PtZrGe (No. 216), gap: G0W0, wavelength: 365, period: 100, width: 30, height: 150 by Meep, on r²SCAN with the gap of G0W0 from r²SCAN => wire-grid polarizer extinction ratio at 365 nm 45.7 dB, optical transmission through the wire-grid polarizer (WGP) at 365 nm 61 %
rhombohedral FeLaO3 (No. 167) by HSE06 => calculated minimum direct band gap 3.73 eV, volumetric mass density 6.69 g/cc, energy relative to competing phases 8 meV/atom [experiment: FeLaO3 (orthorhombic perovskite, Pbnm setting, Pnma): density = 6.656 g/cm³ (X-ray density)]
MoWO6 (No. 14) by r²SCAN+U => atomic volume 13.4 Å3/atom
Hf6CN3 (No. 6) by r2SCAN => ΔEf -1.44 eV atom⁻¹
LaSrC4 (No. 74) by r2SCAN => atomic volume 17.8 Å3/atom
Bi6SnSb2Se (No. 44) by r²SCAN+rVV10 => shear elastic modulus 19 GPa, modulus of elasticity 48 GPa
Ru2TaH (No. 71) by rev-vdW-DF2 => volumetric mass density 13.56 g/cc, density of states at the Fermi level 1.079 per eV per atom
MoRe3Os4 (P-6m2) by r2SCAN => incompressibility 390 GPa
MgPb4SeS4 (No. 87) by r2SCAN => atomic volume 25.6 Å3/atom
Zn2PdO3 (Immm), carriers: electrons by HSE06 (remark: or more) => minimum same-k energy spacing from the lowest conduction band to the next near the conduction band minimum in HSE06 3 eV
AlCa3O (No. 221) by PBEsol => incompressibility 55 GPa
TiCaGeO5 (No. 15) by HSE06+D3 => magnetic moment per atom 0.00 μ_B/atom
C40 VSi2 (11-21) by PBEsol => surface energy σ 2.23 J m⁻²
NiMgO2 (No. 141), temperature: 300, mass of: Mg, mass: 58.7 by Boltzmann equation in r²SCAN+U, with Mg's mass set to 58.7 => mean relative phonon linewidth at 300 K (BTE, r2SCAN+U, one element's mass changed) 1.54 %, coherence fraction κC/κL at 300 K (r2SCAN+U, BTE, one element's mass changed) 1.58 %, relative contribution of four-phonon processes to the scattering of heat-carrying modes at 300 K, from the r²SCAN+U Boltzmann transport equation with the atomic mass of one element modified 7.3 %, mean free path above which phonons carry half of the heat at 300 K (Boltzmann transport equation, r²SCAN+U, altered mass for one element) 334.9 nm
Cd4Te3I2 (I-4m2), gap: HSE06, wavelength: 193, period: 100, width: 30, height: 150 by Meep, on r²SCAN with the gap of HSE06 => wire-grid polarizer extinction ratio at 193 nm 26.9 dB, optical transmission through the wire-grid polarizer (WGP) at 193 nm 28 %
TiCuGdLaO6 (No. 1) by r²SCAN+U (remark: the magnetic order is undecided) => site magnetic moment (max.) 6.85 μ_B, magnetisation μ0M 0.68 T, FM stabilisation energy against the most favourable competing order -59 meV per magnetic atom